Crystal	Symmetry	Method	Remark	Result
Na<sub>2</sub>Te<sub>4</sub>O<sub>9</sub>	P-1	r2SCAN meta-GGA	-	elastic modulus c<sub>45</sub> -6.3 GPa; elastic modulus c<sub>46</sub> 2.3 GPa; elastic modulus c<sub>56</sub> -2.7 GPa
La<sub>2</sub>AsS	R-3m	r2SCAN+rVV10	-	elastic modulus c<sub>11</sub> 137 GPa; elastic modulus c<sub>12</sub> 42.4 GPa; elastic modulus c<sub>13</sub> 58.6 GPa; elastic modulus c<sub>33</sub> 114 GPa; elastic modulus c<sub>44</sub> 64.1 GPa; elastic modulus c<sub>14</sub> 23.8 GPa
Ni<sub>2</sub>ZnAsO<sub>6</sub>	P1	r2SCAN+U	-	elastic modulus c<sub>44</sub> 61.8 GPa; elastic modulus c<sub>55</sub> 50.0 GPa; elastic modulus c<sub>66</sub> 97.4 GPa; elastic modulus c<sub>14</sub> 8.8 GPa; elastic modulus c<sub>15</sub> 1.7 GPa; elastic modulus c<sub>16</sub> -8.8 GPa
Ce<sub>2</sub>CsBr<sub>7</sub>	Pnma	r2SCAN+U	-	elastic modulus c<sub>11</sub> 12.1 GPa; elastic modulus c<sub>12</sub> 4.2 GPa; elastic modulus c<sub>13</sub> 7.1 GPa; elastic modulus c<sub>22</sub> 37.5 GPa; elastic modulus c<sub>23</sub> 15.7 GPa; elastic modulus c<sub>33</sub> 43.4 GPa
AuTlCl<sub>4</sub>	C2/c	r2SCAN+rVV10	-	elastic modulus c<sub>46</sub> -3.2 GPa
LaSeCl	Pnma	r2SCAN+rVV10	-	elastic modulus c<sub>44</sub> 31.5 GPa; elastic modulus c<sub>55</sub> 33.9 GPa; elastic modulus c<sub>66</sub> 46.7 GPa
Al<sub>3</sub>NiY<sub>3</sub>Ge<sub>2</sub>	P-62m	r2SCAN meta-GGA	-	elastic modulus c<sub>11</sub> 146 GPa; elastic modulus c<sub>12</sub> 58.8 GPa; elastic modulus c<sub>13</sub> 61.2 GPa; elastic modulus c<sub>33</sub> 186 GPa; elastic modulus c<sub>44</sub> 94.4 GPa
Al<sub>2</sub>Ca<sub>5</sub>Sb<sub>6</sub>	Pbam	r2SCAN+rVV10	-	elastic modulus c<sub>44</sub> 26.2 GPa; elastic modulus c<sub>55</sub> 21.7 GPa; elastic modulus c<sub>66</sub> 31.7 GPa
ScB<sub>12</sub>C<sub>2</sub>	Imma	r2SCAN meta-GGA	-	elastic modulus c<sub>44</sub> 221 GPa; elastic modulus c<sub>55</sub> 268 GPa; elastic modulus c<sub>66</sub> 211 GPa
Ca5Cu2Rh2O12	P1	r2SCAN meta-GGA	-	elastic modulus c<sub>11</sub> 166 GPa; elastic modulus c<sub>12</sub> 75.8 GPa; elastic modulus c<sub>13</sub> 79.0 GPa; elastic modulus c<sub>22</sub> 175 GPa; elastic modulus c<sub>23</sub> 59.4 GPa; elastic modulus c<sub>33</sub> 128 GPa
Sc<sub>6</sub>GeS<sub>5</sub>	C2/m	r2SCAN meta-GGA	-	elastic modulus c<sub>46</sub> 25.0 GPa
FeBiO<sub>3</sub>	Pm	r2SCAN+U	elastically unstable	elastic modulus c<sub>46</sub> 19.9 GPa
MnMoO<sub>3</sub>(SeO<sub>3</sub>)·H<sub>2</sub>O	P-1	r2SCAN+U	-	elastic modulus c<sub>45</sub> -13.3 GPa; elastic modulus c<sub>46</sub> 1.0 GPa; elastic modulus c<sub>56</sub> -0.3 GPa
Sr4LaTi5O15	C2/m	r2SCAN+U	-	elastic modulus c<sub>44</sub> 117 GPa; elastic modulus c<sub>55</sub> 114 GPa; elastic modulus c<sub>66</sub> 113 GPa; elastic modulus c<sub>15</sub> -2.8 GPa; elastic modulus c<sub>25</sub> 0.0 GPa; elastic modulus c<sub>35</sub> 0.4 GPa
Ca<sub>3</sub>Sr<sub>4</sub>Ba<sub>5</sub>	P-1	r2SCAN meta-GGA	-	elastic modulus c<sub>44</sub> 4.3 GPa; elastic modulus c<sub>55</sub> 10.1 GPa; elastic modulus c<sub>66</sub> 6.1 GPa; elastic modulus c<sub>14</sub> -0.5 GPa; elastic modulus c<sub>15</sub> 0.1 GPa; elastic modulus c<sub>16</sub> 5.0 GPa
NiNdGe<sub>2</sub>	Cmcm	r2SCAN meta-GGA	-	elastic modulus c<sub>11</sub> 155 GPa; elastic modulus c<sub>12</sub> 74.2 GPa; elastic modulus c<sub>13</sub> 66.4 GPa; elastic modulus c<sub>22</sub> 176 GPa; elastic modulus c<sub>23</sub> 89.4 GPa; elastic modulus c<sub>33</sub> 169 GPa